| Formula | System | Method | Remark | q_Bader(Rh) [e] | M_tot [μB] |
|---|---|---|---|---|---|
| interstitially incorporated Rh in amorphous As₂Se₃ | net charge +3, mean of per-cell minimum-energy sites | DFT (r2SCAN) | a learned potential made the glass; the guest binds to a flaw of the glass in some cells | 0.18 | 0.0 |